monoclinic SrCa5P3At3 [Cm] | PBEsol | polycrystalline longitudinal elastic wave velocity vl 3.722 km/s | polycrystalline shear wave velocity 2.163 km/s | Debye temperature from elastic wave velocities 228.6 K
CaPbCl4 [P4/mmm] | PBEsol | lowest optical-branch frequency at the BZ center (negative for an imaginary mode) 52.22 cm^-1 | one-third of the trace of the high-frequency dielectric tensor 4.023 | isotropically averaged refractive index n(λ → ∞) 2.006 | birefringence (ne − no) -0.005
tetragonal ordered Hf0.75Ti0.25N [I4/mmm] | PBEsol+DMFT | largest paramagnetic-state d-shell local moment at long times 0.151 Bohr magnetons | maximum equal-time d-shell moment 1.472 Bohr magnetons | mass enhancement m*/m 1.131
tetragonal ScMgPt2Al [I-4m2] | HSE06 | lowest optical-branch frequency at the BZ center (negative for an imaginary mode) 90.29 cm^-1
monoclinic Ag2PtCuAl2 [C2] | SOGGA11 | ΔHf -0.33 eV per atom
monoclinic WZn [P21/m] | r2SCAN+rVV10 (remark: doubtful: it includes the strain energy of another functional's geometry) | ΔHf 0.18 eV per atom
cubic MgLa3O [Pm-3m] | vdW-DF2 | cell volume per atom 28.8 Å³ per atom
monoclinic Zn3AsCl3 [Pm] | PBEsol (remark: doubtful) | one-third of the trace of the high-frequency dielectric tensor 4.671 | isotropically averaged refractive index n(λ → ∞) 2.161
ZrSi4C5 [I-4] | GFN1-xTB (tight binding) | cell volume per atom 12.1 Å³ per atom
Hf2AgCu [P4mm] | r2SCAN+SOC | cell volume per atom 18.0 Å³ per atom
orthorhombic Mg2Zn2STeSe2 [Pmm2] | PBEsol | CBM effective mass 0.14 mₑ
V3Ta2NbC6 [P4mm] | r2SCAN | cell volume per atom 10.2 Å³ per atom
orthorhombic Ti2P2TeSe [Imm2] | LDA (remark: doubtful: it includes the strain energy of another functional's geometry) | ΔHf -0.93 eV per atom
orthorhombic HfVB2 [Amm2] | MS-B86bl | ΔHf -0.73 eV per atom
Mg2Zr2Ag [I4/mmm] | r2SCAN | ΔHf -0.10 eV per atom
In4AlP4Sb [R3m] | GFN1-xTB (tight binding) | cell volume per atom 26.4 Å³ per atom
tetragonal BaWS4 [I41/a] | PBE0+SOC | calculated smallest valence-to-conduction band gap at the same k-point 3.149 eV | modulus of rigidity (Hill average) 5.88 GPa | Young's modulus E in the Hill approximation 16.56 GPa | elastic stiffness constant C11 47.74 GPa | elastic stiffness constant C12 24.61 GPa | elastic stiffness constant C13 21.74 GPa
TiPt2Se6 [P-3m1], at 8 GPa | rev-vdW-DF2 | cell volume per atom 19.3 Å³ per atom
tetragonal MgY2ScN [P4/mmm] | SCAN+rVV10 | calculated bandgap 0.00 eV
monoclinic ordered TiS1.25Se0.75 [Pm] | rVV10 (remark: without LO-TO splitting) | highest-frequency Γ mode without LO–TO splitting 354 cm^-1
monoclinic Na2LaBiTe4 [P2/m] | mTASK | hole conductivity effective mass (directional harmonic mean) 0.481 mₑ
tetragonal AgZnNO4 [I-4] | r2SCAN | CBM effective mass 0.40 mₑ
monoclinic Zn6S3TeSe2 [C2] | PBEsol | static k value 10.1
rhombohedral Zn7S6Se [R3m] | Stillinger-Weber (force field) | lowest optical-branch frequency at the BZ center (negative for an imaginary mode) 33.24 cm^-1